[DFT-PBE] PbSb (Fm-3m), same cell size and shape as PbBi: longitudinal acoustic velocity (polycrystalline average) = 2.498 km s⁻¹, transverse acoustic velocity vT in polycrystalline form = 1.367 km s⁻¹, Debye temperature ΘD from the average sound velocity = 138.9 K